At the r2SCAN level, O in the Σ5 (001) twist grain boundary of FCC Al (1 solute atom per 0.80 nm²) (remark: this method missed its lab check) shows an impurity segregation energy at the preferred site with respect to an interstitial position in bulk Al (negative = exothermic) of -0.19 eV.